* low-density amorphous InGaZnO₄ (5.24 g/cm³), O atom (bonded to 2 In and 2 Zn at 1.95 to 2.18 Å), defect-free, quenched sample 6: LAK on r2SCAN geometries (remark: such values missed their lab check; a learned potential made the glass) nuclear quadrupole coupling constant C_Q of ¹⁷O 2.64 MHz